W2Ti (Cmcm) by r2SCAN => lowest zone-center optical phonon frequency (negative if imaginary) 118.5 cm-1
Cr<sub>3</sub>Si (trichromium silicide) (Pm-3n, No. 223), -3.6% biaxial strain in the (110) plane by HSE06 => lowest zone-center optical phonon frequency (negative if imaginary) 226.0 cm-1
Nb<sub>6</sub>Cr (C2/m, No. 12), +1% uniaxial strain along [100] by GFN1-xTB (tight binding) => E(ε) − E(0) 0.457 meV per atom, stress along the uniaxial loading direction (positive for tension) 0.841 GPa
SnSi<sub>5</sub> (I-4m2, No. 119) by WC (remark: without LO-TO splitting) => highest phonon wavenumber at q = 0 (without LO–TO splitting) 483 cm-1